Simulation summary

* Ir1 Mn2 O6 (P-42_1m, No. 113): r2SCAN+U E_form -1.57 eV/atom
* HfZnP (C2/c): r2SCAN+rVV10 E_form -0.88 eV/atom